{"compound": "SnH(SiH₃) insertion step at the H₃Si–NH₂ bond", "method": "OrbMol (a learned potential, on PBE0 structures)", "complex binding energy [kJ/mol]": 77.52, "barrier to insertion [kJ/mol]": 51.99, "overall reaction energy [kJ/mol]": -37.70}
{"compound": "CF₂ insertion step at the H₃Si–NH₂ bond", "method": "CCSD(T) (PySCF, jul-cc-pV(D+d)Z)", "complex binding energy [kJ/mol]": -5.35, "barrier to insertion [kJ/mol]": 5.25, "overall reaction energy [kJ/mol]": -177.83}
{"compound": "oxidative addition of the ClH₂Si–F bond to AlF", "method": "CCSD(T) at the basis limit", "complex binding energy [kJ/mol]": 14.91, "barrier to insertion [kJ/mol]": 86.68, "overall reaction energy [kJ/mol]": -92.05}
{"compound": "SiHF insertion step at the H₃Si–NH₂ bond", "method": "r2SCAN (PySCF)", "complex binding energy [kJ/mol]": 88.18, "barrier to insertion [kJ/mol]": -50.03, "overall reaction energy [kJ/mol]": -233.02}
{"compound": "N(NH₂) insertion step at the ClH₂Si–AsH₂ bond", "method": "OrbMol (a learned potential, on PBE0 structures)", "complex binding energy [kJ/mol]": 26.47, "barrier to insertion [kJ/mol]": -16.69, "overall reaction energy [kJ/mol]": -209.59}
{"compound": "SnHF insertion step at the H₃Sn–NH₂ bond", "method": "CCSD(T) (PySCF, jul-cc-pV(D+d)Z)", "complex binding energy [kJ/mol]": 115.97, "barrier to insertion [kJ/mol]": 0.69, "overall reaction energy [kJ/mol]": -88.09}
{"compound": "the insertion of P(OH) into H3Si-NH2", "method": "OrbMol (a learned potential, on PBE0 structures)", "complex binding energy [kJ/mol]": 65.86, "barrier to insertion [kJ/mol]": -61.47, "overall reaction energy [kJ/mol]": -202.89}
{"compound": "oxidative addition of the H₃Si–Cl bond to CF₂", "method": "ωB97M-V (PySCF)", "complex binding energy [kJ/mol]": 6.12, "barrier to insertion [kJ/mol]": 49.26, "overall reaction energy [kJ/mol]": -85.17}
{"compound": "oxidative addition of the H₃Si–Cl bond to SiHCl", "method": "MP2 (Psi4)", "complex binding energy [kJ/mol]": 23.59, "barrier to insertion [kJ/mol]": 8.63, "overall reaction energy [kJ/mol]": -198.04}
{"compound": "oxidative addition of the H₃Si–I bond to SnHF", "method": "ωB97M-V (Psi4, def2-TZVPD)", "complex binding energy [kJ/mol]": 42.48, "overall reaction energy [kJ/mol]": -77.32}
{"compound": "oxidative addition of the H₃Si–Cl bond to Al(CH₃)", "method": "OrbMol (a learned potential, on PBE0 structures)", "complex binding energy [kJ/mol]": 12.03, "barrier to insertion [kJ/mol]": 33.16, "overall reaction energy [kJ/mol]": -181.59}
{"compound": "SiF(CH₃) insertion step at the H₃Si–OH bond", "method": "OrbMol (a learned potential, on PBE0 structures)", "complex binding energy [kJ/mol]": 37.97, "barrier to insertion [kJ/mol]": -5.78, "overall reaction energy [kJ/mol]": -195.95}
{"compound": "the insertion of AlH into H3Si-NH2", "method": "ωB97M-V (Psi4, def2-TZVPD)", "complex binding energy [kJ/mol]": 41.56, "overall reaction energy [kJ/mol]": -159.56}
{"compound": "Al(SiH₃) insertion step at the H₃Si–OCH₃ bond", "method": "r2SCAN (PySCF, basis: jun-cc-pV(Q+d)Z)", "complex binding energy [kJ/mol]": 49.16, "barrier to insertion [kJ/mol]": -42.52, "overall reaction energy [kJ/mol]": -196.48}